Simulation summary

According to r²SCAN+D3(BJ), Li2Na2Cs4Te3Se (#42) (remark: doubtful: it includes the strain energy of another functional's geometry) has a mixing energy relative to Cs2NaLiTe2 and Cs2NaLiSe2 in the P-4m2 structure of 8.328 meV atom⁻¹.